DFT results

formula & space group & system & method & remark & result \\
\hline
tetragonal TaNb$_4$Mn$_5$ & P4/mmm, no. 123 & - & PBEsol & - & elastic constant C33 464.6 GPa; elastic constant C44 68.86 GPa; Poisson's ratio (Hill average) 0.321; longitudinal speed of sound in a polycrystal 6.155 km/s; transverse speed of sound in a polycrystal 3.160 km/s; elastic Debye temperature 438.6 K \\
monoclinic HfVSe$_3$Te & Pm, no. 6 & - & r²SCAN+D3(BJ) & - & net magnetic moment 0.21 μB per atom \\
Co5Al4Ge & P4/mmm & - & PBEsol & - & density of states within about 0.4 eV of the Fermi level 0.526 states/eV per atom; spin polarisation near the Fermi level 13.22 %; largest spin moment on one atom 0.559 μB \\
trigonal LaIrSb & P31m, no. 157 & neutral vacant Ir site (Va$_{Ir}$) (next to 6 La and 3 Sb), 27-atom supercell, referenced to the pure elements & r2SCAN & - & formation energy 0.38 eV \\
tetragonal TiNi$_2$Si$_2$ & I4/mmm, no. 139 & neutral Ti-on-Si antisite defect (Ti$_{Si}$), supercell size: 25 atoms & LDA & - & density of states within about 0.4 eV of the Fermi level 0.703 states/eV per atom \\
RbMgBi & P4/nmm & - & revTPSS & - & mean electron effective mass 0.07 electron masses \\
tetragonal Li$_2$MnSnSe$_4$ & I$\bar{4}$, no. 82 & Mn-site Ag (Ag$_{Mn}$), 1 of 4 replaced & CAM-B3LYP & doubtful: the k-mesh, or the interpolation on it, may be too coarse & net spin moment of the cell 4 μB \\
orthorhombic ZrRhGe(0 1 0) surface & Pnma, no. 62 & film thickness 6.0 Å & r2SCAN & doubtful: the cells may differ in a second way, such as a distortion that only some of them made, so their differences needn't come from the stated change & surface energy 2.08 J/m² \\
CoNi3 & R-3m & (10-10) surface, 4.9 Å film & HSE06 & doubtful: it includes the strain energy of another functional's geometry & surface energy 1.66 J/m² \\
tetragonal Cu$_2$FeSnS$_4$ (CFTS) & P$\bar{4}$2m, no. 111 & - & r2SCAN & - & largest spin moment on one atom 3.349 μB \\
Zr2Ta2Se7S & P-3m1 & middle pair & r²SCAN+D3(BJ) & - & shortest distance between the two S atoms 5.006 Å \\
monoclinic TaSnPt$_2$Se$_8$ & Pm, no. 6 & neutral Ta interstitial (Ta$_{i}$), supercell size: 24 atoms & rVV10 & - & density of states within about 0.4 eV of the Fermi level 0.403 states/eV per atom \\
rhombohedral Ba$_2$Mg$_3$Al & R$\bar{3}$m, no. 166 & neutral Ba-on-Mg antisite defect (Ba$_{Mg}$), supercell size: 24 atoms & HSE06 & - & density of states within about 0.4 eV of the Fermi level 0.628 states/eV per atom \\
Ag2WSe4 & I-42m & - & HSE06 & - & calculated band gap 1.69 eV \\
orthorhombic CdNiF$_4$(0 1 0) surface & Cmmm, no. 65 & film thickness 10.4 Å & N12-SX & - & net magnetic moment 0.33 μB per atom \\
InPd$_4$Sb$_3$ & - & (010) thin film, roughly 11 angstroms thick, using the ordered phase's crystallographic axes & HISS+SOC & - & calculated band gap 0.00 eV \\
tetragonal PtS (platinum(II) sulfide) & P4$_2$/mmc, no. 131 & Pt-site Rh (Rh$_{Pt}$), 1 of 16 replaced & r2SCAN & - & net spin moment of the cell 1 μB; largest spin moment on one atom 0.624 μB \\
hexagonal Cr$_2$MoVN$_4$ & P$\bar{6}$m2, no. 187 & - & PBEsol & - & volume 8.5 Å³ per atom \\
Mg2VI6 & P-31m & sheet, 1 layer & HSE06+D3 & - & calculated band gap 4.03 eV \\
tetragonal Pt$_8$Au & I4/mmm, no. 139 & neutral vacant Pt site (Va$_{Pt}$) (next to 2 Au and 10 Pt), 27-atom supercell, Pt-rich conditions & r2SCAN & - & formation energy 0.60 eV \\
tetragonal PH$_4$Br (phosphonium bromide) & P4/nmm, no. 129 & two-dimensional crystal, 3-layer & rVV10 & doubtful & mean electron effective mass 0.72 electron masses \\
tetragonal Ti$_2$CrRh(1 1 0) surface & P4/mmm, no. 123 & film thickness 10.6 Å & r2SCAN & - & calculated band gap 0.00 eV \\
trigonal In$_2$GaTe$_3$ & P$\bar{3}$m1, no. 164 & neutral Te-on-Ga antisite defect (Te$_{Ga}$), supercell size: 24 atoms & r2SCAN & doubtful & density of states within about 0.4 eV of the Fermi level 0.427 states/eV per atom \\
hexagonal PtZn$_2$Al & P6$_3$/mmc, no. 194 & neutral Pt-on-Zn antisite defect (Pt$_{Zn}$), supercell size: 32 atoms & optB88-vdW & - & density of states within about 0.4 eV of the Fermi level 0.254 states/eV per atom \\
monoclinic HCrO$_2$ & Cc, no. 9 & neutral vacant H site (Va$_{H}$), supercell size: 32 atoms & r2SCAN & - & mean outward shift of the defect site's first shell of neighbours 0.160 Å; largest shift of a host atom 0.167 Å \\
Cu$_2$Al$_5$ & - & (101) thin film, film thickness ~8 Å & AM05 & doubtful & density of states within about 0.2 eV of the Fermi level 0.340 states/eV per atom \\
CsAcSSe & R3m & (11-20) surface, 8.9 Å film & r2SCAN & - & ionization potential 4.26 eV \\
rhombohedral CoCu$_4$(0001) surface & R$\bar{3}$m, no. 166 & film thickness 10.3 Å & r2SCAN & - & net magnetic moment 0.35 μB per atom \\
RbCuO2 & Cmcm & (100) surface, 12.1 Å film & HISS & - & ionization potential 5.50 eV \\
ScZrIn & - & (100) thin film, film thickness ~8 Å & LDA & - & density of states within about 0.2 eV of the Fermi level 1.179 states/eV per atom \\
orthorhombic K$_5$H$_4$F(1 0 0) surface & Immm, no. 71 & film thickness 3.9 Å & HSE06 & - & calculated band gap 3.41 eV \\
In4Ga3N7 & Cm & C substituting for N (site 6 of 7), 1 in 21 & r2SCAN & - & lattice constant a 5.850 Å; lattice constant b 3.378 Å; lattice constant c 19.66 Å; mean distance from the doped site to its 4 nearest neighbours 2.140 Å; change in volume per atom 0.313 % \\